Computed values

monoclinic HfO2 (P2_1/c, no. 14), Al–W complex (Al_Hf–W_Hf), charge -2, spin 3/2, about C1 symmetry, nucleus: O with 3 Hf at 2.14 to 2.27 Å and 1 W at 2.20 Å, 2.2 Å from the atom with the most spin by HSE06 => isotropic ¹⁷O hyperfine coupling a -2.43 MHz, axial ¹⁷O hyperfine coupling b (A∥ = a + 2b) 1.72 MHz, quadrupole coupling eQVzz/h of ¹⁷O -1.07 MHz, field-gradient asymmetry η 0.67, net spin on the atom (in its Voronoi cell) 0.086 electrons, net s spin on the atom (in its PAW sphere) 0.001 electrons
theta-Al2O3 (C2/m, no. 12), N–vacancy complex (N_O–V_Al), charge 0, spin 1, on the Al site with 4 O at a mean 1.77 Å and the O site with 3 Al at a mean 1.83 Å, about Cs symmetry, nucleus: O with 4 Al at 1.79 to 2.02 Å, 3.2 Å from the atom with the most spin by HSE06 => isotropic ¹⁷O hyperfine coupling a -5.99 MHz, axial ¹⁷O hyperfine coupling b (A∥ = a + 2b) -1.10 MHz, quadrupole coupling eQVzz/h of ¹⁷O 0.81 MHz, field-gradient asymmetry η 0.33, net spin on the atom (in its Voronoi cell) 0.013 electrons, net s spin on the atom (in its PAW sphere) 0.001 electrons
monoclinic ZrO2 (P21/c), Ti on Zr's site next to a vacancy of O, charge +1, spin 1/2, on the O site with 3 Zr at a mean 2.09 Å, about C1 symmetry, nucleus: O with 2 Zr at 2.00 to 2.12 Å and 1 Ti at 2.11 Å, 2.11 Å from the atom with the most spin by HSE06 => isotropic ¹⁷O hyperfine coupling a 3.57 MHz, axial ¹⁷O hyperfine coupling b (A∥ = a + 2b) -2.12 MHz, net spin on the atom (in its Voronoi cell) 0.015 electrons, net s spin on the atom (in its PAW sphere) -0.001 electrons, net p spin on the atom (in its PAW sphere) -0.006 electrons